{"formula": "AlN(0001), with NH2 on three in four of the top Al atoms and NH3 on the rest, carrying the product of Ru(chd)(CO)3 → Ru(chd)(CO)2* + CO", "case": "reaction Ru(chd)(CO)2* + H2 → Ru(chd)(CO)2(H2) (which leaves the surface), A = 1.00 nm² per cell", "xc": "rev-vdW-DF2//r2SCAN+rVV10", "remark": "not checked against measurements; a barrierless path may exist; the polar slab has an unscreened field; the surface rearranged as it relaxed", "barrier height measured from the adsorbed state [eV]": 0.52, "ΔETS (vs. separated reactants) [eV]": 0.18}
{"formula": "amorphous InGaZnO4 with 6.9 OH per 100 Å² of surface", "case": "reaction MoF6 → MoF5* + F* (with one of the surface's O pulled off it and onto the Mo), A = 1.16 nm² per cell", "xc": "optB88-vdW//r2SCAN+rVV10", "remark": "r2SCAN+rVV10 missed its lab check on barriers; a lower, reacted state exists; an approximate top, which may be no true saddle; includes a rearrangement of the surface; one patch of a glass that a learned potential made; other bonds change too; the saddle covers only part of the step; the saddle may be that of another motion; the slab has a lower form", "barrier height measured from the adsorbed state [eV]": 0.08}
{"formula": "Si0.5Ge0.5(100)-(2×1), with one H on each dimer atom", "case": "reaction MoCl5 → MoCl5* (in which the surface's Si-Ge bond parts), 1.22 nm² cell", "xc": "r2SCAN+rVV10", "remark": "this method missed its lab check on barriers; a structure isn't fully relaxed; one random arrangement of the alloy; other bonds change too", "barrier height measured from the adsorbed state [eV]": 0.76, "ΔETS (vs. separated reactants) [eV]": -0.07}
{"formula": "amorphous MoO3 with 4.1 OH per nm² (a model of molybdenum's native oxide)", "case": "reaction C4H9S* + H2O → BuSH + OH* at a full inhibitor layer of butanethiol (bound by BuSH + OH* → C4H9S* + H2O; 4.1 per nm²), 1.46 nm² cell", "xc": "rev-vdW-DF2//r2SCAN+rVV10", "remark": "r2SCAN+rVV10 missed its lab check on layers' densities and losses; from a constrained structure, not a true saddle; one patch of a glass that a learned potential made", "barrier height measured from the adsorbed state [eV]": 1.31, "ΔETS (vs. separated reactants) [eV]": 0.89}
{"formula": "pristine Ru(0001)", "case": "reaction CH3S* + H2O → MeSH + OH* at a full inhibitor layer of methanethiol (bound by MeSH → CH3S* + ½ H2; 6.3 per nm²), A = 1.57 nm² per cell", "xc": "r2SCAN+rVV10", "remark": "this method missed its lab check on layers' densities and losses; a higher saddle may lie on the way", "barrier height measured from the adsorbed state [eV]": 1.13, "ΔETS (vs. separated reactants) [eV]": 0.50}
{"formula": "amorphous HfO2 with 6.7 OH per 100 Å² of surface", "case": "reaction [C2H5O]* + Hf(NEtMe)4 → NEtMe* + [C2H5O]Hf(NEtMe)3 (Hf(NEtMe)4 = tetrakis(ethylmethylamido)hafnium) at a full inhibitor layer of ethanol (bound by EtOH + OH* → C2H5O* + H2O; 5.9 per nm²), A = 1.19 nm² per cell", "xc": "rev-vdW-DF2//r2SCAN+rVV10", "remark": "not checked against measurements; crowded by its periodic images; from a constrained structure, not a true saddle; one patch of a glass that a learned potential made", "barrier height measured from the adsorbed state [eV]": 3.06}
{"formula": "TiN(111), with a full layer of O in the places of the next N, and H on one O in three, carrying the product of O-H* + RuCpEt(CO)2 → O-RuEt(CO)2* + CpH", "case": "reaction RuEt(CO)2* + H2 → RuH(CO)2* + C2H6, 0.93 nm² cell", "xc": "RPBE//r2SCAN+rVV10", "remark": "not checked against measurements; a higher saddle may lie on the way; the precursor's own reaction is doubtful", "barrier height measured from the adsorbed state [eV]": 1.28, "ΔETS (vs. separated reactants) [eV]": 1.31}
{"formula": "OH-passivated 4H-SiC(0001) (one Si–OH bond per topmost Si)", "case": "reaction O-H* + Hf(MeCp)2Me(OMe) → O-Hf(MeCp)2(OMe)* + CH4 (Hf(MeCp)2Me(OMe) = methoxo(methyl)bis(methylcyclopentadienyl)hafnium), A = 0.98 nm² per cell", "xc": "optB88-vdW//r2SCAN+rVV10", "remark": "r2SCAN+rVV10 missed its lab check on barriers; on the hexagonally stacked one of this polytype's two terraces; the saddle may be that of another motion", "barrier height measured from the adsorbed state [eV]": 1.10, "ΔETS (vs. separated reactants) [eV]": 0.07}
{"formula": "pristine Co(0001)", "case": "reaction Ru(acac)3 → C15H20O6Ru* + H* (by C-H scission; Ru(acac)3 = tris(acetylacetonato)ruthenium), A = 1.47 nm² per cell", "xc": "RPBE//r2SCAN+rVV10", "remark": "r2SCAN+rVV10 missed its lab check on barriers; a higher saddle may lie on the way; crowded by its periodic images; the adsorbed molecule has a nearly broken bond", "barrier height measured from the adsorbed state [eV]": 1.15}
{"formula": "amorphous Al2O3 with 7.2 OH per 100 Å² of surface", "case": "reaction Ru(dmpd)2 → Ru(dmpd)* + dmpd* (Ru(dmpd)2 = bis(2,4-dimethylpentadienyl)ruthenium), A = 2.22 nm² per cell", "xc": "optB88-vdW//r2SCAN+rVV10", "remark": "r2SCAN+rVV10 missed its lab check on barriers; a higher saddle may lie on the way; an approximate top, which may be no true saddle; one patch of a glass that a learned potential made; other bonds change too; the slab has a lower form", "barrier height measured from the adsorbed state [eV]": 2.91, "ΔETS (vs. separated reactants) [eV]": 1.59}
{"formula": "hydroxylated monoclinic ZrO2 (-111) surface with a bridging OH density of 4.5 nm⁻²", "case": "reaction O-H* + Mo(cht)(CO)3 → O-Mo(CO)3(cht·H)* (Mo(cht)(CO)3 = tricarbonyl(cycloheptatriene)molybdenum), A = 1.33 nm² per cell", "xc": "ωB97M-V//r2SCAN+rVV10", "remark": "r2SCAN+rVV10 missed its lab check on barriers; a lower, reacted state exists; includes a rearrangement of the surface", "barrier height measured from the adsorbed state [eV]": 1.17}
{"formula": "pristine Mo(110)", "case": "reaction MoCl5 → MoCl4* + Cl* at a full inhibitor layer of phenylphosphonic acid (bound by PhPO3H2 → PC6H6O3* + ½ H2; 2.0 per nm²), A = 1.54 nm² per cell", "xc": "r2SCAN+rVV10", "remark": "not checked against measurements; from a constrained structure, not a true saddle; the adsorbed precursor is ionized, so this holds only at about one per cell; the inhibitors move aside, over an unknown barrier", "barrier height measured from the adsorbed state [eV]": 1.27}